- Fe2Co3Ga (space group P-3m1): PET-OMat-S (machine-learned potential) energy of formation -0.2 eV per atom
- Mg2Zn3Se4Te (space group R3m), neutral Te-on-Se antisite (site 4 of 4), 40-atom cell: r²SCAN mean outward shift of the defect site's first shell of neighbours 0.141 Å, largest shift of a host atom 0.150 Å
- Re8CrFeSi6 (space group I-42m): r²SCAN energy of formation -0.2 eV per atom
- Ca₄MgSe₅ (space group R3̄m), neutral O in an interstitial position (Oᵢ), 30-atom cell, from the pure elements: BEEF-vdW (remark: doubtful: it includes the strain energy of another functional's geometry) defect formation energy -1.2 eV
- BeGeN2 (space group I-42d), (110) surface, 8.9 Å film: GGA-PBEsol electron affinity 3.9 eV
- YAsTe (space group P4/nmm), neutral As vacancy defect (VAs), 48-atom cell, from the pure elements: r2SCAN+SOC (remark: doubtful: it includes the strain energy of another functional's geometry) defect formation energy 1.0 eV
- Ti₅Ga₂C₃ (space group R3̄m), neutral Ga on the C site (GaC) (site 2 of 2), 40-atom cell, from the pure elements: MACE-MPA-0 (machine-learned potential) defect formation energy 4.5 eV
- Hf₃Ti₇Ga₃Sb₃ (space group P6̄2m), In replacing Sb (InSb), 1 in 6: DFT-LDA (remark: doubtful: it includes the strain energy of another functional's geometry) substitution energy 1.3 eV
- LuPtP(112̄0) surface (space group P6̄m2), 8.1 Å film: r²SCAN mean distance to the nearest neighbour 2.496 Å, distance between the film's outermost nuclei 6.188 Å, shortest distance between two atoms 2.282 Å
- Y₂Cu₂Ga(010) surface (space group C2/c), 10.8 Å film: DFT-LDA (remark: doubtful: it includes the strain energy of another functional's geometry) surface energy 1.7 J/m²
- Mg₂HgZn₂Se₅(100) surface (space group I4̄m2), 8.3 Å film: HSEsol electron affinity 3.9 eV
- Hf₄RuRh₃(100) surface (space group I4/mmm), 6.8 Å film: HISS calculated band gap 0.0 eV